Computed values

* NH₃* dissociation to NH₂* + H* on CH₂CHCH₂/Rh(211) with 2.8 CH₂CHCH₂ species/nm², in-plane cell area 1.07 nm²: harmonic transition-state theory on rev-vdW-DF2 (remark: this method missed its lab check on clean surfaces' barriers) log10 of the forward rate coefficient in s⁻¹ at 200 °C 1.9, log10 of the forward rate coefficient in s⁻¹ at 300 °C 3.8, log10 of the forward rate coefficient in s⁻¹ at 400 °C 5.2, base-10 logarithm of the per-site reverse rate constant in s⁻¹ at 300 °C and unit coverages 2.7, log10 of the unblocked reaction probability per gas-surface encounter at 300 °C (no blocking by the layer) -4.9
* the reaction Al(N(CH3)2)2* + RuCl2(CO)3* → Al(N(CH3)2)2Cl* + RuCl(CO)3* on Al/Ru-terminated RuAl(110): harmonic transition-state theory on RPBE//rev-vdW-DF2 (remark: the barrier may be too low, as DFT didn't follow the whole path) log10 of the forward rate constant in s⁻¹ at 200 °C, per site at unit coverages 6.1, log10 of the forward rate constant in s⁻¹ at 300 °C, per site at unit coverages 7.2, log10 of the forward rate constant in s⁻¹ at 400 °C, per site at unit coverages 7.9, base-10 logarithm of the per-site reverse rate constant in s⁻¹ at 300 °C and unit coverages -0.7
* the reaction CH2CCH* → CH2* + CHC* on Al-terminated NiAl(100): harmonic transition-state theory on rev-vdW-DF2 (remark: this method missed its lab check on barriers) log10 of the forward rate coefficient in s⁻¹ at 200 °C -6.2, log10 of the forward rate coefficient in s⁻¹ at 300 °C -2.8, log10 of the forward rate coefficient in s⁻¹ at 400 °C -0.4, base-10 logarithm of the per-site reverse rate constant in s⁻¹ at 300 °C and unit coverages -1.4
* Ru(acac)2(CO)₂(ads) → Ru(acac)2(CO)(ads) + CO(ads) on Al-precovered Ru(0001) (13.2 Al/nm²), 1.59 nm² cell, acac: acetylacetonate: harmonic transition-state theory on r2SCAN+rVV10//rev-vdW-DF2 (remark: the same calculation in rev-vdW-DF2 missed its lab check on clean surfaces' barriers; the surface itself rearranges; the barrier may be far too high, as the path may not begin at the reactant's lowest pose; the search may have missed a lower arrangement of the layer; may be too fast, as any rise to the separated fragments isn't counted) log10 of the forward rate coefficient in s⁻¹ at 200 °C -5.9, log10 of the forward rate coefficient in s⁻¹ at 300 °C -2.5, log10 of the forward rate coefficient in s⁻¹ at 400 °C -0.1
* N₂O* dissociation to NO* + N* on N(CH₃)₂/Mo(110) with 4.5 N(CH₃)₂ species/nm², in-plane cell area 1.12 nm²: harmonic transition-state theory on optB88-vdW//rev-vdW-DF2 (remark: the same calculation in rev-vdW-DF2 missed its lab check on clean surfaces' barriers; an adsorbed state may be short-lived; it may split as it lands; the layer rearranges into a higher form than its reference, and a lower one may exist; no saddle, as the path falls straight to the products) log10 of the forward rate coefficient in s⁻¹ at 200 °C 12.6, log10 of the forward rate coefficient in s⁻¹ at 300 °C 12.8, log10 of the forward rate coefficient in s⁻¹ at 400 °C 13.0
* the reaction cyclo[CH2CH2CH2CHCH2CH2CHCH]* → cod* + H* on Al/Cu-terminated η2-CuAl(001) (axes b < c < a), cod: 1,5-cyclooctadiene: harmonic transition-state theory on r2SCAN+rVV10//rev-vdW-DF2 (remark: the same calculation in rev-vdW-DF2 missed its lab check on barriers) log10 of the forward rate coefficient in s⁻¹ at 200 °C -1.1, log10 of the forward rate coefficient in s⁻¹ at 300 °C 1.6, log10 of the forward rate coefficient in s⁻¹ at 400 °C 3.5, base-10 logarithm of the per-site reverse rate constant in s⁻¹ at 300 °C and unit coverages 3.9
* reaction Ni(CH2CHCH2)(Cp)* + H* → Ni(Cp)* + CH3CHCH2* on Ni-terminated δ-Ni2Si(100) (axes b < a < c) precovered with 7.6 H per nm², in-plane cell area 1.05 nm²: harmonic transition-state theory on RPBE//rev-vdW-DF2 (remark: the layer rearranges into a higher form than its reference, and a lower one may exist; an adsorbate's ring lies on the surface, and has nearly left its metal; the barrier may be too low, as DFT didn't follow the whole path; DFT didn't follow the whole path; may be too fast, as any rise to the separated fragments isn't counted) log10 of the forward rate constant in s⁻¹ at 200 °C, per site at unit coverages 5.1, log10 of the forward rate constant in s⁻¹ at 300 °C, per site at unit coverages 6.4, log10 of the forward rate constant in s⁻¹ at 400 °C, per site at unit coverages 7.4
* loss of one O atom from adsorbed HCOOH to the Ir(111) surface, leaving CHOH* and O*, at a chlorine precoverage of 7.8 atoms per nm², in-plane cell area 1.03 nm²: harmonic transition-state theory on optB88-vdW//rev-vdW-DF2 (remark: the same calculation in rev-vdW-DF2 missed its lab check on clean surfaces' barriers; the layer rearranges into a higher form than its reference, and a lower one may exist; the search may have missed a lower arrangement of the layer) log10 of the forward rate coefficient in s⁻¹ at 200 °C -6.3, log10 of the forward rate coefficient in s⁻¹ at 300 °C -3.5, log10 of the forward rate coefficient in s⁻¹ at 400 °C -1.5, base-10 logarithm of the per-site reverse rate constant in s⁻¹ at 300 °C and unit coverages 6.2, log10 of the unblocked reaction probability per gas-surface encounter at 300 °C (no blocking by the layer) -16.2
* reaction TaCp(NH)(CO)2* → TaCp(CO)2* + NH* on N-terminated ε-TaN(10-11): harmonic transition-state theory on rev-vdW-DF2 (remark: this method missed its lab check on barriers; the barrier may be far too high, as the path may not begin at the reactant's lowest pose; only an estimate, as no saddle converged) log10 of the forward rate coefficient in s⁻¹ at 200 °C 6.0, log10 of the forward rate coefficient in s⁻¹ at 300 °C 7.2, log10 of the forward rate coefficient in s⁻¹ at 400 °C 8.1
* SiH₂I₂* → SiHI₂* + H* on F-precovered, Si-terminated tetragonal MoSi₂(112) (14.5 F/nm²), in-plane cell area 1.24 nm²: harmonic transition-state theory on r2SCAN+rVV10//rev-vdW-DF2 (remark: the same calculation in rev-vdW-DF2 missed its lab check on clean surfaces' barriers; the surface itself rearranges; an adsorbed state may be short-lived; the layer has a lower arrangement that the search missed; the layer rearranges into a higher form than its reference, and a lower one may exist; may include a further rebuilding of the surface) log10 of the forward rate coefficient in s⁻¹ at 200 °C 0.1, log10 of the forward rate coefficient in s⁻¹ at 300 °C 2.2, log10 of the forward rate coefficient in s⁻¹ at 400 °C 3.8
* SiH₃Cl* → SiH₃* + Cl* on O-precovered, Si-terminated tetragonal WSi₂(112) (12.9 O/nm²), in-plane cell area 1.24 nm²: harmonic transition-state theory on rev-vdW-DF2 (remark: this method missed its lab check on clean surfaces' barriers; the surface itself rearranges; it may split as it lands; may include a further rebuilding of the surface) log10 of the forward rate coefficient in s⁻¹ at 200 °C -5.3, log10 of the forward rate coefficient in s⁻¹ at 300 °C -2.3, log10 of the forward rate coefficient in s⁻¹ at 400 °C -0.2
* reaction AlH2(N(CH3)2)* → AlH2* + N(CH3)2* on Al/Cu-terminated θ-CuAl2(101): harmonic transition-state theory on rev-vdW-DF2 (remark: this method missed its lab check on barriers) log10 of the forward rate coefficient in s⁻¹ at 200 °C 6.1, log10 of the forward rate coefficient in s⁻¹ at 300 °C 7.5, log10 of the forward rate coefficient in s⁻¹ at 400 °C 8.4, base-10 logarithm of the per-site reverse rate constant in s⁻¹ at 300 °C and unit coverages 9.8, log₁₀ of the surface reaction probability per collision from the gas phase at 300 °C 0.0
* the reaction Hf(N(CH3)2)3(Cp)* + H* → Hf(N(CH3)2)3* + CpH* on Si-terminated HfSi(210) (axes b < c < a): harmonic transition-state theory on optB88-vdW//rev-vdW-DF2 (remark: the same calculation in rev-vdW-DF2 missed its lab check on barriers; the path may rise further; only an estimate, as no saddle converged) log10 of the forward rate constant in s⁻¹ at 200 °C, per site at unit coverages 6.3, log10 of the forward rate constant in s⁻¹ at 300 °C, per site at unit coverages 7.4, log10 of the forward rate constant in s⁻¹ at 400 °C, per site at unit coverages 8.1, base-10 logarithm of the per-site reverse rate constant in s⁻¹ at 300 °C and unit coverages 1.4
* reaction Co(iPr-dad)2* → Co(CH3CH(CH3)NCHCNCH(CH3)CH3)(iPr-dad)* + H* on Co/Si-terminated CoSi(100) precovered with 2.6 CH3 per nm², 1.56 nm² cell, iPr-dad: 1,4-diisopropyl-1,4-diazabutadiene: harmonic transition-state theory on RPBE//rev-vdW-DF2 (remark: the program warned about an electronic state; may be too fast, as any rise to the separated fragments isn't counted; the reactant is unbound in this method, so this means little) log10 of the forward rate coefficient in s⁻¹ at 200 °C 8.2, log10 of the forward rate coefficient in s⁻¹ at 300 °C 9.1, log10 of the forward rate coefficient in s⁻¹ at 400 °C 9.8
* H₂O* + I* → HI* + OH* on ScSi(010) (axes c < a < b) with mixed Sc/Si termination: harmonic transition-state theory on rev-vdW-DF2 (remark: this method missed its lab check on barriers) log10 of the forward rate constant in s⁻¹ at 200 °C, per site at unit coverages 1.4, log10 of the forward rate constant in s⁻¹ at 300 °C, per site at unit coverages 3.2, log10 of the forward rate constant in s⁻¹ at 400 °C, per site at unit coverages 4.4, base-10 logarithm of the per-site reverse rate constant in s⁻¹ at 300 °C and unit coverages 12.0
* elementary step *SiH₃F → *SiH₃ + *F on the Ni/Si-terminated (010) facet of NiSi in the cell setting with b < a < c: harmonic transition-state theory on optB88-vdW//rev-vdW-DF2 (remark: the same calculation in rev-vdW-DF2 missed its lab check on barriers) log10 of the forward rate coefficient in s⁻¹ at 200 °C 6.2, log10 of the forward rate coefficient in s⁻¹ at 300 °C 7.4, log10 of the forward rate coefficient in s⁻¹ at 400 °C 8.2, log₁₀ of the surface reaction probability per collision from the gas phase at 300 °C -2.6